Within scalar-relativistic Hartree-Fock, a neutral La atom interacting with a neutral Hg atom in vacuum (different orbitals for different spins, lowest state found) (remark: unlike r2SCAN's) is found to have a net number of unpaired spins (0.7 Å apart) of 7, a net number of unpaired spins (0.8 Å apart) of 5, a net number of unpaired spins (1 Å apart) of 3, a net number of unpaired spins (1.1 Å apart) of 3, a net number of unpaired spins (1.3 Å apart) of 3 and a net number of unpaired spins (1.4 Å apart) of 3.
Within scalar-relativistic ωB97M-V, a neutral Mg atom interacting with a neutral S atom in vacuum (different orbitals for different spins, lowest state found) (remark: unlike r2SCAN's) is found to have a net number of unpaired spins (0.125 Å apart) of 2, a net number of unpaired spins (0.15 Å apart) of 2 and a net number of unpaired spins (0.3 Å apart) of 2.